Q: What does GGA-PBEsol give for V_Ir⁰ in SrLaIr (P3m1) (27-atom supercell)?
A: The density of states within about 0.4 eV of the Fermi energy is 0.614 states/eV per atom.

Task: estimate the DSH result for Ga_Pb in CsPbBr₃ (R-3c) (site fraction 1/6).
Answer: calculated ε(lowest unoccupied) − ε(highest occupied) 0.000 eV

Q: What does vdW-DF-cx give for the (110) surface of Ta3W2Mo (P4/mmm) (9.1 Å film)?
A: The work function Φ is 4.46 eV.

Q: What does r²SCAN give for Ga₆P₃As₂Sb (Cm)?
A: The a-axis lattice constant is 13.22 Å, the b is 3.987 Å and the cell length c is 11.27 Å.

Q: What does LDA give for the (11-20) surface of SrHfSb2 (R-3m) (8.4 Å film)?
A: The conduction band minimum below the vacuum level is 3.82 eV.

Task: estimate the GGA-PBEsol result for the HfZrO(11-20) surface (P3m1) (t_film = 4.8 Å).
Answer: density of states within about 0.2 eV of the Fermi energy 0.729 states/eV per atom

Task: estimate the LDA result for the (11-20) surface of IrCo2Ni (P-6m2) (5.2 Å film).
Answer: net magnetic moment μ 1.24 μ_B/atom

Task: estimate the AM05 result for Mn_Hg in beta-HgS (site fraction 1/16).
Answer: net spin magnetic moment per cell 4.927 μ_B and largest local magnetic moment (spin contribution) 4.145 μ_B

Q: What does HSE06 give for a sheet of ReOF2 (C2/m) (1 layer)?
A: The work function Φ is 7.34 eV.

Q: What does GGA-PBEsol give for a neutral La vacancy in LaCr2Si2C (P4/mmm) (24-atom cell, from the pure elements)?
A: The formation energy E_f is 4.63 eV.

Task: estimate the rev-vdW-DF2 result for Br_Se (site 2 of 4) in Ge₈S₃Se₄Te (Cm) (site fraction 1/12).
Answer: substitution energy 0.22 eV

Task: estimate the AM05 result for Bi_Se (next to 1 Sn and 2 Ta) in a sheet of TaSnSSe₃ (dopant: Bi, 16.7%).
Answer: density of states within about 0.4 eV of the Fermi energy 0.272 states/eV per atom

Task: estimate the LDA result for the CaBiO₂I(110) surface (Cmcm) (t_film = 5.2 Å) (remark: doubtful: it includes the strain energy of another functional's geometry).
Answer: surface energy 0.82 J/m^2

Q: What does HISS+SOC give for the Zr₄AgZn(110) surface (P4/mmm) (t_film = 9.2 Å)?
A: The calculated bandgap energy is 0.00 eV.

Task: estimate the r²SCAN result for Li2SrAsH (Cmcm).
Answer: calculated E_g^dir 1.969 eV

Task: estimate the HSE06 result for Te_S (4-fold site) in AgAlS₂ (P3m1) (dopant: Te, 2.78%).
Answer: a-axis lattice constant 3.536 Å, cell length c 6.880 Å, average distance from the dopant site to its 4 nearest neighbors 2.616 Å and volume change per atom 1.301 %

Task: estimate the LDA result for ordered Sc₂Te₀.₅S₀.₅ (Imma) (remark: doubtful: it includes the strain energy of another functional's geometry).
Answer: ΔH_f -1.03 eV per atom

Task: estimate the r²SCAN result for Sc2GeTe4 (P-1).
Answer: atomic volume 30.0 Å³/atom

Task: estimate the r²SCAN+D3(BJ)-ATM result for a 2D sheet of ZrSnS₃Se (Pmn2₁) (N = 3 layers) (remark: doubtful).
Answer: ionization potential 6.60 eV

Task: estimate the r²SCAN result for the (110) surface of Ca3Mg4La (P4/mmm) (13.8 Å film).
Answer: work function Φ 3.12 eV

Task: estimate the vdW-DF2 result for HfZrN2 (Pmmn).
Answer: density of states within about 0.4 eV of the Fermi energy 0.263 states/eV per atom

Task: estimate the r²SCAN result for the W5Si3-type V₅Si₃(101) surface (t_film = 4.2 Å).
Answer: work function Φ 4.37 eV

Q: What does r²SCAN+rVV10 give for VNiGe (P21/m)?
A: The density of states within about 0.2 eV of the Fermi energy is 0.561 states/eV per atom.

Task: estimate the PET-MAD-S 1.6 (machine-learned potential) result for Mg_Ti (11-fold site) in Ti₂Sn (P6₃/mmc) (site fraction 1/24).
Answer: substitution energy 1.04 eV